Crystal  Space group  Case  Method  Theoretical VBM–CBM gap [eV]
La-Ag-Al compound LaAg3Al  I4mm  (100)-oriented surface, thickness t = 4.3 Å  HSE  0.0
Co-Ni compound CoNi  C2/m  (001)-oriented surface, thickness t = 11.3 Å  r²SCAN  0.0